Calculated properties

Within DFT-r2SCAN, Mo3CrB4 in Imm2, orthorhombic is found to have a total magnetic moment per atom of 0.00 Bohr magnetons per atom.